Calculated properties

When InNaTe<sub>2</sub> [I4/mcm] is calculated with r2SCAN+rVV10, the d<sub>NN</sub>(In–Te) is 2.82 Å and the d<sub>NN</sub>(Na–Te) is 3.52 Å.

We ran DFT (r2SCAN) on GaRhTi<sub>2</sub> [F-43m] and found that its d<sub>NN</sub>(Ti–Ga) is 2.69 Å, its d<sub>NN</sub>(Ti–Rh) is 2.69 Å and its shortest Ti–Ti distance is 2.69 Å.

When SnGa<sub>2</sub>Y<sub>2</sub> [Cmmm] is calculated with DFT (r2SCAN), the shortest Ga–Ga distance is 2.44 Å, the d<sub>NN</sub>(Ga–Sn) is 2.75 Å and the d<sub>NN</sub>(Y–Ga) is 3.07 Å.

We ran DFT (r2SCAN) on BiCuPd<sub>6</sub> [P4/mmm] and found that its d<sub>NN</sub>(Pd–Cu) is 2.70 Å, its shortest Pd–Pd distance is 2.70 Å and its d<sub>NN</sub>(Pd–Bi) is 2.85 Å.

When C<sub>18</sub>H<sub>36</sub>B<sub>20</sub>Cu<sub>2</sub> [P-1] is calculated with r2SCAN+rVV10, the d<sub>NN</sub>(C–H) is 1.08 Å, the d<sub>NN</sub>(B–H) is 1.18 Å, the shortest C–C distance is 1.39 Å and the d<sub>NN</sub>(Cu–C) is 1.91 Å.

We ran r2SCAN+rVV10 on Cs<sub>2</sub>Br<sub>5</sub>Cl<sub>12</sub> [C2/m] and found that its shortest Cl–Cl distance is 2.08 Å, its d<sub>NN</sub>(Br–Cl) is 2.34 Å, its shortest Br–Br distance is 2.48 Å and its d<sub>NN</sub>(Cs–Cl) is 3.52 Å.

When TbErP<sub>2</sub>O<sub>8</sub> [I-4m2] is calculated with DFT (r2SCAN), the d<sub>NN</sub>(P–O) is 1.54 Å, the d<sub>NN</sub>(Er–O) is 2.29 Å and the d<sub>NN</sub>(Tb–O) is 2.31 Å.

We ran r2SCAN+rVV10 on ZrCe<sub>2</sub>Cs<sub>3</sub>S<sub>6</sub> [C2/m] and found that its d<sub>NN</sub>(Zr–S) is 2.64 Å, its d<sub>NN</sub>(Ce–S) is 2.87 Å and its d<sub>NN</sub>(Cs–S) is 3.41 Å.

We ran r2SCAN+U on Rb2Co2O3 [Pnma] and found that its d<sub>NN</sub>(Co–O) is 1.82 Å and its d<sub>NN</sub>(Rb–O) is 2.85 Å.

When Np<sub>2</sub>PON [P3m1] is calculated with DFT (r2SCAN), the d<sub>NN</sub>(Np–O) is 2.30 Å, the d<sub>NN</sub>(Np–N) is 2.31 Å and the d<sub>NN</sub>(Np–P) is 2.86 Å.

We ran r2SCAN+rVV10 on C<sub>15</sub>H<sub>15</sub>N<sub>5</sub>O<sub>4</sub> [P-1] and found that its d<sub>NN</sub>(H–N) is 1.03 Å, its d<sub>NN</sub>(C–H) is 1.08 Å, its d<sub>NN</sub>(O–N) is 1.23 Å, its shortest N–N distance is 1.28 Å, its d<sub>NN</sub>(C–N) is 1.32 Å and its d<sub>NN</sub>(C–O) is 1.34 Å.

We ran r2SCAN+rVV10 on IrAuF<sub>6</sub> [P-1] and found that its d<sub>NN</sub>(Ir–F) is 1.90 Å and its d<sub>NN</sub>(Au–F) is 2.15 Å.